## Sc5Ni4Ga (P4/mmm)
r2SCAN meta-GGA results
T_c using a Morel–Anderson pseudopotential μ* of 0.10: 0.23 K
T_c using a Morel–Anderson pseudopotential μ* of 0.16: 0.00 K

## Ag2Al2Te3S (C2, no. 5)
r2SCAN+rVV10 results
phonon cut-off frequency ν_max: 434 cm-1
maximum longitudinal phonon frequency at the Gamma point: 434 cm-1
mean phonon frequency: 164 cm-1
Debye temperature θ_D from the average phonon frequency: 315 K
largest gap in the vibrational density of states (VDOS): 67 cm-1
zero-point energy: 30.5 meV/atom

## TiO2(B)
r2SCAN meta-GGA results
highest longitudinal-optic (LO) polar mode frequency: 1032 cm-1

## In2WO6 (P42/mnm, no. 136)
r2SCAN meta-GGA results
vibrational free energy at 50 K: 65 meV/atom
vibrational free energy at 100 K: 64 meV/atom
vibrational free energy at 200 K: 54 meV/atom
vibrational free energy at 298 K: 37 meV/atom
vibrational free energy at 600 K: -51 meV/atom
vibrational free energy at 1000 K: -224 meV/atom

## BaAu2GeS4 (C2221, no. 20)
r2SCAN meta-GGA results
phonon cut-off frequency ν_max: 381 cm-1
maximum longitudinal phonon frequency at the Gamma point: 381 cm-1
mean phonon frequency: 179 cm-1
Debye temperature θ_D from the average phonon frequency: 344 K
largest gap in the vibrational density of states (VDOS): 72 cm-1
zero-point energy: 33.3 meV/atom

## Sr4Zr4O11 (Pm, no. 6), absolute temperature 300 K
r2SCAN meta-GGA results
cutoff frequency for 50% of the phonon heat transport: 65 cm-1
cutoff frequency for 90% of the phonon heat transport: 343 cm-1

## In2CrTeO8 (Cmmm)
r2SCAN and HSE06 results
high-frequency relative permittivity: 4.75
ionic dielectric constant ε_ion: 11.1
refr. index: 2.18
optical birefringence: 0.410
below-bandgap Fresnel reflectance: 0.138
α_el: 18.7 Å³ per formula unit

## perovskite HgTiO3 (R-3c, no. 167), electron transport
r2SCAN+SOC results
absolute Seebeck coefficient S(T = 600 K) at doping level N = 1e+18 cm⁻³: -502 μV K⁻¹
absolute Seebeck coefficient S(T = 600 K) at doping level N = 1e+19 cm⁻³: -306 μV K⁻¹
absolute Seebeck coefficient S(T = 600 K) at doping level N = 1e+20 cm⁻³: -135 μV K⁻¹
absolute Seebeck coefficient S(T = 600 K) at doping level N = 1e+21 cm⁻³: -96 μV K⁻¹

## YScF6 (Fm-3m), holes
HSE06+SOC results
maximum PF/τ at 300 K: 33 ×10¹⁰ W/(m K² s)
maximum PF/τ at 600 K: 42 ×10¹⁰ W/(m K² s)
maximum PF/τ at 900 K: 44 ×10¹⁰ W/(m K² s)

## TlSrF5 (C2/c), at 300 K
r2SCAN meta-GGA results
κ_L ∥ a (within one 100 nm grain): 1.6 W/m·K
single-grain lattice thermal conductivity κ_l (b axis, 100 nm grain): 1.1 W/m·K
intragrain lattice thermal conductivity along c for a grain size of 100 nm: 1.4 W/m·K

## AgZn3InS5 (P1, no. 1)
r2SCAN meta-GGA results
dominant Raman mode frequency: 242 cm-1
percent of the area under the Raman spectrum due to the strongest band: 9
differential Raman cross section per unit volume of the strongest line: 170 ×10⁻⁹ per cm per sr
total Raman efficiency S_tot: 1900 ×10⁻⁹ per cm per sr
orientationally averaged clamped-ion permittivity: 5.78

## CaBi2Ta2O9 (Cmc21, no. 36), electron transport
HSE06+SOC results
absolute Seebeck coefficient S(T = 300 K) at doping level N = 1e+18 cm⁻³: -523 μV K⁻¹
absolute Seebeck coefficient S(T = 300 K) at doping level N = 1e+19 cm⁻³: -326 μV K⁻¹
absolute Seebeck coefficient S(T = 300 K) at doping level N = 1e+20 cm⁻³: -140 μV K⁻¹
absolute Seebeck coefficient S(T = 300 K) at doping level N = 1e+21 cm⁻³: -45 μV K⁻¹